First-principles data

According to WC, Rb_Cs (site 1 of 2) in Cs₃RhF₆ (R3̄) (1/9 substitution) (remark: doubtful: it includes the strain energy of another functional's geometry) has a ΔE_sub of -0.10 eV.
At the r2SCAN+D3(BJ)-ATM level, Hf_Y (8-fold site) in Y₃TaO₇ (Cmcm) (1/12 substitution) (remark: doubtful: it includes the strain energy of another functional's geometry) shows a ΔE_sub of 2.72 eV.
At the PET-MAD-S 1.6 (machine-learned potential) level, Pb_Ir in A15 Cr₃Ir (1/8 substitution) shows a ΔE_sub of 2.80 eV.
At the r²SCAN level, Si_Ga (site 1 of 2) in In₂GaAs₃ (R3) (1/4 substitution) (remark: doubtful) shows a ΔE_sub of 1.49 eV.
At the SevenNet-0 (machine-learned potential) level, Re substituting for Si in Nb3Si2 (P4/mbm) (1 in 12) shows a ΔE_sub of 2.09 eV.
At the HSE level, Mn_Zr (next to 2 Nb and 6 Rh) in Zr₆NbRh₅ (C2/m) (1/12 substitution) (remark: doubtful: it includes the strain energy of another functional's geometry) shows a ΔE_sub of 0.33 eV.
According to LDA, S substituting for Se (6-fold site) in CsCuZrSe3 (Cmcm) (1 in 18) (remark: doubtful: it includes the strain energy of another functional's geometry) has a ΔE_sub of -0.55 eV.
At the r2SCAN+rVV10+SOC level, Pb substituting for Ga in α-AgGaO2 (R-3m) (1 in 13) shows a ΔE_sub of 4.59 eV.
At the GGA-PBEsol level, Pb substituting for Sn in Y6NiSn2 (P-62m) (1 in 6) shows a ΔE_sub of 0.45 eV.
According to r2SCAN+rVV10, P_N (site 6 of 6) in Sc₂In₃GaN₆ (Cm) (1/24 substitution) has a ΔE_sub of 3.21 eV.
At the r²SCAN level, Sc_Ca in Ca₂Pd₂Si (Fdd2) (1/12 substitution) shows a ΔE_sub of 0.42 eV.
At the HSE level, Cl_B (9-fold site) in Ta₃B₄ (Immm) (1/20 substitution) (remark: doubtful: it includes the strain energy of another functional's geometry) shows a ΔE_sub of 6.71 eV.